Simulation summary

RuCo11 (space group Pmm2), -3% (001) biaxial strain | DFT-PBE (remark: doubtful) | energy relative to the unstrained cell: 26.11 meV/atom
wurtzite GaSb (space group P6_3mc), under uniaxial strain of -1.2% in the [11-20] direction | DFT-PBEsol | energy relative to the unstrained cell: 1.124 meV/atom | uniaxial stress, positive in tension: -1.021 GPa
CdIn2Se4 (space group P-42m), +1% (001) biaxial strain, out-of-plane dimension fixed | DFT (r2SCAN) | energy relative to the unstrained cell: 1.269 meV/atom | mean in-plane stress, positive in tension: 0.780 GPa
ordered Ge0.2Sn0.8 (space group R-3m), under uniaxial strain of -1.2% in the [010] direction | GFN1-xTB (tight binding) | energy relative to the unstrained cell: 0.634 meV/atom | uniaxial stress, positive in tension: -0.602 GPa